DFT-PBEsol run on chalcopyrite copper aluminum disulfide, (001) biaxial strain, ε = +1% finished: hole mass (harmonic mean over directions) = 0.654 m_e, energy relative to the unstrained cell = 1.007 meV/atom, mean in-plane stress, positive in tension = 0.947 GPa; vs measured: unstrained CuAlS2 (I-42d): hole mass 1.1 m_e (single crystal, heavy holes, topmost valence band V1, from exciton translation mass 1.0-1.3, exciton reflectivity analysis)
DFT-PBEsol run on tetragonal Ga2Se2Te [I4_1md, #109], (001) biaxial strain, ε = -1.5% finished: hole mass (harmonic mean over directions) = 0.349 m_e, energy relative to the unstrained cell = 2.753 meV/atom, mean in-plane stress, positive in tension = -0.978 GPa
DFT-PBEsol run on tetragonal tungsten trioxide [P4/ncc, #130], uniaxially strained by +1.5% along [001], zero transverse strain (remark: doubtful) finished: hole mass (harmonic mean over directions) = 4.418 m_e
DFT-PBEsol run on orthorhombic ordered In0.2Ga0.8P0.4As0.6 [Imm2, #44], uniaxial strain ε = -3% along [010] finished: hole mass (harmonic mean over directions) = 0.289 m_e, energy relative to the unstrained cell = 7.715 meV/atom, uniaxial stress, positive in tension = -3.625 GPa
AM05 run on orthorhombic InTaO4 (indium tantalate) [Cmcm, #63] finished: hole mass (harmonic mean over directions) = 1.458 m_e
r²SCAN+D3(BJ) run on H5NCl2 [Imm2] (remark: doubtful) finished: hole mass (harmonic mean over directions) = 1.713 m_e
r²SCAN+rVV10 run on monoclinic Sc2GeO5 [C2/c, #15] (remark: doubtful) finished: hole mass (harmonic mean over directions) = 2.781 m_e
TASK run on rhombohedral Mg2YSbO6 [R3, #146], [0001]–[1-100] shear strain: +3.6% (remark: doubtful) finished: hole mass (harmonic mean over directions) = 4.030 m_e
rVV10 run on monoclinic C12H9NOS2 [P2_1/c, #14], at a pressure of 1 GPa (remark: doubtful: the cell isn't fully relaxed) finished: hole mass (harmonic mean over directions) = 1.622 m_e
DFT-PBEsol run on CuAs2O6 [P-1] (remark: doubtful) finished: hole mass (harmonic mean over directions) = 2.932 m_e
DFT-r2SCAN run on rhombohedral HgPtF6 [R-3, #148] (remark: doubtful) finished: hole mass (harmonic mean over directions) = 3.067 m_e
vdW-DF-C09 run on rock-salt rubidium fluoride (remark: doubtful) finished: hole mass (harmonic mean over directions) = 2.671 m_e